1. trigonal ordered GaTe0.75S0.25 (P3m1), P_S defect, 1 in 4: PBE+D4 calculated occupied-unoccupied gap 0.000 eV
2. rock-salt HfC (Fm-3m), (001) surface, 9.2 Å film: PBEsol nearest-neighbor distance averaged over all atoms 2.253 Å, film thickness (nucleus to nucleus) 6.923 Å, smallest interatomic separation 2.210 Å
3. orthorhombic Li2Mg(100) slab (Cmcm), 7.3 Å film: r²SCAN workfunction 3.29 eV
4. rock-salt cadmium oxide, N_O defect, 1 in 16: PBE (remark: doubtful: the moment doesn't fit the electron count, so bands are partly filled on this k-mesh) calculated occupied-unoccupied gap 0.000 eV
5. orthorhombic ordered Al0.75In0.25Sb0.5As0.5 (Pmm2), In_As[0] defect (next to 2 Al and 2 In), 32-atom cell, from the pure elements: PBEsol ΔEf 2.14 eV
6. orthorhombic SnGeSi4(100) slab (Imm2), 6.0 Å film, hydrogen-capped: MS2 electron affinity (EA) 3.34 eV
7. PdRu3 (Pm-3m): PBEsol a-axis length 3.788 Å, density 12.51 g cm⁻³, nearest-neighbor distance averaged over all atoms 2.679 Å, smallest interatomic separation 2.679 Å
8. tetragonal diplatinum silicide (Pt2Si) (I4/mmm), (101) surface plane, 9.8 Å film: PBEsol surface formation energy 1.52 J m-2
9. L12 FeCu3 (Pm-3m): LDA (remark: not the ground state) calculated bandgap 0.00 eV
10. orthorhombic titanium monosilicide (TiSi) (Cmmm), (100) surface plane, 10.9 Å film: revPBE density of states N(E) averaged over approximately EF ± 0.2 eV 0.674 states/eV per atom
11. trigonal Y3Si2I (P-3m1): PBE density of states N(E) averaged over approximately EF ± 0.2 eV 0.314 states/eV per atom
12. TiNiGe2 (Pmn21), (100) surface, 5.8 Å film: PBEsol surface formation energy 1.33 J m-2